compound & symmetry & system & theory & remark & result \\
\hline
SnCoTe & Pbca & - & r2SCAN & - & cell volume per atom 20.3 Å3/atom \\
VMg₃O₄ & P2/c & neutral vanadium-site vacancy (v_V), in the vanadium-rich limit & r²SCAN+U & - & defect formation enthalpy ΔHf 1.19 eV \\
TbCsTeCl₂ & P4/mbm & - & r²SCAN+rVV10 & - & energy separation to the next conduction band at the CBM 0.00 eV; closest approach in energy of the top valence band to the next lower band around the VBM 0.00 eV; smallest principal effective mass of holes 0.48 m₀; hole effective mass in the heaviest direction 0.93 m₀; depth of the highest opposite-spin valence state below the valence band maximum 0.00 eV; energy separation to the next band at the valence band maximum 0.00 eV \\
Pt₉Rh₃Y₄ & R3̄m & - & r2SCAN & - & volumetric mass density 13.96 g/cm3; energy above the convex hull of competing phases 34 meV per atom; cohesive energy per atom 6.16 eV atom⁻¹; density of states at the Fermi level 0.67 per eV per atom \\
La₃SiN₄ & I4/mcm & - & r2SCAN & - & volumetric mass density 6.57 g/cm3; energy above the convex hull of competing phases 77 meV per atom; cohesive energy per atom 5.91 eV atom⁻¹; density of states at the Fermi level 0.15 per eV per atom \\
Al₇In₅N₇ & Cm & - & r2SCAN & - & volumetric mass density 5.13 g/cm3; energy above the convex hull of competing phases 44 meV per atom; cohesive energy per atom 4.88 eV atom⁻¹; density of states at the Fermi level 0.11 per eV per atom \\
PaFeGe & F-43m & - & r2SCAN & - & cell volume per atom 19.1 Å3/atom \\
TaTiC₂ & I4₁/amd & (100) slab & r2SCAN & - & electron work function 3.62 eV \\
GaPdF₇ & P2₁/c & - & r²SCAN+rVV10 & - & E_form -2.06 eV atom⁻¹ \\
Dy₂O₃ & Pbcn & (100) slab & r2SCAN & 4f levels left out & IP 4.67 eV \\
IrCaO₃ & P2₁/c & without spin polarization & r2SCAN & - & E_form -1.85 eV atom⁻¹ \\
Bi₃AgY₅ & P6₃/mcm & - & r2SCAN & - & G-modulus 31 GPa; Young's modulus E 80 GPa \\
Ba₂Si₂P & Fmmm & - & r²SCAN+rVV10 & - & total magnetic moment per atom 0.00 μB per atom \\
Ru₂LaB₂ & Fddd & - & r2SCAN & - & E_form -0.60 eV atom⁻¹ \\
Zr₂Si₂Te₃Se₄ & P1̄ & - & r²SCAN+rVV10 & - & calculated bandgap 0.27 eV \\
AlInO₃ & C2/m & - & HSE06 & - & total magnetic moment per atom 0.00 μB per atom \\
PtSb₂P₆O₂₂ & R3̄ & (0001) slab & r²SCAN+rVV10 & - & semi-local DFT ionization potential (IP) 10.29 eV \\
SnBeO₃ & R3̄c & (101̄4) slab & r2SCAN & - & specific surface energy 1.34 J m-2 \\
TlPF₆ & R3̄ & - & r²SCAN+rVV10 & - & self-trapping energy for holes 1.34 eV; self-trapped hole level depth 3.12 eV \\
Sr₃NaSiS₃ & I4̄3m & - & r2SCAN & - & total magnetic moment per atom 0.00 μB per atom \\
Hf₅Sc₂S₁₃ & R3 & - & r²SCAN+rVV10 & - & E_form -1.89 eV atom⁻¹ \\
Sn₅In₂Ru₈Ta₃Rb₂ & P4/mmm & - & r²SCAN+rVV10 & - & volumetric mass density 10.36 g/cm3; energy above the convex hull of competing phases 49 meV per atom; cohesive energy per atom 5.45 eV atom⁻¹; density of states at the Fermi level 0.23 per eV per atom \\
Re₂Ti₄O & Fd3̄m & - & r2SCAN & - & G-modulus 102 GPa; Young's modulus E 264 GPa \\
WTaB₂ & P2₁/m & (210) slab & r2SCAN & - & r²SCAN adsorption energy E_ads of molecularly adsorbed NH₃ -1.48 eV \\